Computed values

When Al2InB2As5 (Cm) is calculated with BEEF-vdW, the mean electron effective mass is 0.33 m_e.
We ran r2SCAN on Zn3SSe2 (Cc) and found that its mean electron effective mass is 0.15 m_e.
When K5H4F (Immm) is calculated with LDA, the mean electron effective mass is 0.61 m_e.
When ZrHfPbBaO6 (Cm) is calculated with r2SCAN, the mean electron effective mass is 0.45 m_e.
We ran mBJ on CsRbCdNiF6 (F-43m) (remark: not the ground state; doubtful) and found that its mean electron effective mass is 1.66 m_e.
When PdK2F3Br (Amm2) is calculated with r2SCAN (remark: doubtful), the mean electron effective mass is 1.26 m_e.
We ran PBEsol on GaAlY2O6 (P21/c) and found that its mean electron effective mass is 0.49 m_e.
When a nanosheet of SnSSe (C2/c) (1-layer-thick film) is calculated with rVV10 (remark: doubtful), the mean electron effective mass is 0.37 m_e.
When Sr4SiGeO8 (Pc) is calculated with r2SCAN, the mean electron effective mass is 0.44 m_e.
We ran r2SCAN on Ga2AlIn2P3S3 (Pmm2) and found that its mean electron effective mass is 0.21 m_e.
When CdSbO2F (P21/m) is calculated with LDA (remark: doubtful), the mean electron effective mass is 0.81 m_e.
When CuLiMgSiSTe3 (P1) is calculated with LDA, the mean electron effective mass is 0.33 m_e.